Simulation summary

Within optB86b-vdW, YInTe3 [P3m1] is found to have a calculated VBM–CBM gap of 0.51 eV. Within r²SCAN+rVV10 with independent particles and HSE06's gap, where absorption reaches 1 per μm, Br2Cl2Se [No. 13] (remark: by direct transitions alone, 0.06 eV above the indirect gap) is found to have an absorption onset (α = 1 μm⁻¹) of 2.98 eV. Na2AgAs [Cmcm] was studied in r²SCAN+rVV10, where its static dielectric constant equals 16.0. BaSrNb2O7 (barium strontium niobium oxide) [No. 36] was studied in r²SCAN, an upper bound, where its energy gain from the polar distortion equals 6.0 meV atom⁻¹ and its ferroelectric switching barrier equals 6.0 meV atom⁻¹. Within Boltzmann equation in r²SCAN, β-O2Pt [No. 58] (temperature: 300) is found to have an average lattice thermal conductivity at 300 K (r2SCAN) of 124.5 W m⁻¹ K⁻¹, a minimum over directions of the lattice thermal conductivity κl at 300 K from r2SCAN Boltzmann transport of 88.53 W m⁻¹ K⁻¹, a r2SCAN Boltzmann-transport lattice thermal conductivity anisotropy (highest/lowest direction) at 300 K of 2.17, a mean relative phonon linewidth at 300 K (BTE, r2SCAN) of 0.3 % and a relative coherence contribution to the lattice thermal conductivity at 300 K (BTE, r2SCAN) of 0.0 %. Within r2SCAN meta-GGA, ZrTaB2 (zirconium tantalum boride) [No. 38] is found to have a ρ of 9.89 g cm⁻³, an energy relative to competing phases of 51 meV atom⁻¹, a cohesive energy of 7.30 eV per atom and a Fermi-level density of states of 0.31 per eV per atom. Within phonons alone in PBEsol, at 300 K, Ba2Cd [I4/mmm] is found to have an electronic mean free path ℓ at T = 300 K of 4.8 nm. Within r²SCAN+rVV10, Li2ScAgB4 (lithium scandium silver boride) [No. 187] is found to have a ρ of 3.91 g cm⁻³, an energy relative to competing phases of 60 meV atom⁻¹, a cohesive energy of 4.89 eV per atom and a Fermi-level density of states of 0.22 per eV per atom. Within r2SCAN meta-GGA, B2CsNaSe6 [No. 1] is found to have an ion-clamped dielectric constant (r²SCAN) of 4.65. Li2BAsO4 [P21] was studied in r2SCAN meta-GGA, where its atomic volume equals 12.2 Å³ per atom. WC-type AsTa was studied in phonons alone in r²SCAN, at 300 K, where its r2SCAN electron mean free path at 300 K equals 28.1 nm. YCdInSn [Pmmm] was studied in r2SCAN meta-GGA, where its magnetic moment equals 0.00 Bohr magnetons per atom. ILuS [No. 59] was studied in r2SCAN meta-GGA, where its electron effective mass m* equals 1.15 m₀. MgPd2Sn2 intermetallic [No. 164] was studied in GGA-PBEsol, where its electron-phonon resistivity at 300 K equals 11.3 μΩ-cm. Within r²SCAN+rVV10, from the optical spectrum, Na2LiRhSn4 [P4/mmm] is found to have a free-carrier plasma frequency ωp of 5.39 eV. AlC2GeV4 [No. 187] was studied in PBEsol with the coupling to phonons, where its Sommerfeld coefficient equals 9.79 mJ/(mol K²).